Computed values

Compound	Theory	Remark	Valence offset (film less substrate) [eV]	Conduction offset (film less substrate) [eV]
orthorhombic GdScO3 (110)/hexagonal WS2 (0001) heterostructure	r²SCAN+rVV10 with HSE06 band edges	4f levels left out	-0.629	4.15